DFT results

intermetallic Ti6PtSn2 (P-62m) / PBEsol / formation energy from the elements -0.5 eV per atom
intermetallic MoIn4 (Im-3m) / optB86b-vdW+SOC / N(E) within ~0.2 eV of E_F 0.095 states/eV per atom
SrCu (R-3m) / HSE06 (remark: without LO-TO splitting) / highest-frequency Γ mode without LO–TO splitting 161 1/cm
intermetallic BaAu2Bi2 (P21/m) / r2SCAN (remark: without LO-TO splitting) / highest-frequency Γ mode without LO–TO splitting 120 1/cm
Sc3CuGa2AlGe2 (Amm2) / PBEsol (remark: without LO-TO splitting) / highest-frequency Γ mode without LO–TO splitting 314 1/cm
Zr3Au6Fe2Co (C2/m), on the lattice of Zr3Ir6Fe2Co / r2SCAN (remark: without LO-TO splitting) / highest-frequency Γ mode without LO–TO splitting 262 1/cm
LuScTe (lutetium scandium telluride) (P4/nmm) / r2SCAN / c-axis resistivity–mean free path product 20.81 10⁻¹⁶ Ω m²
Sc3VO4Br4 (Fmm2) / HISS / net magnetic moment μ 0.2 Bohr magnetons per atom
tantalum monoxide (R-3m) / HSE06 (remark: without LO-TO splitting) / highest-frequency Γ mode without LO–TO splitting 367 1/cm
La2RuSe (lanthanum ruthenium selenide) (R-3m) / PBEsol / C33 105.1 GPa / C44 35.19 GPa / Poisson's ratio (Voigt–Reuss–Hill average) 0.335 / polycrystalline longitudinal sound velocity 3.870 km/s / polycrystalline transverse sound velocity 1.927 km/s / θ_D^el 215.8 K
Sr2MnMgO2Se2 (Cm) / HSE06 / largest normal-mode wavenumber at the simulation cell's Brillouin-zone center 648.4 1/cm / largest atomic spin magnetic moment 4.036 μB
ZrSnSSe3 (P3m1), at 0.5 GPa / PET-MAD-S 1.6+D3(BJ) (machine-learned potential) / volume 25 Å³ per atom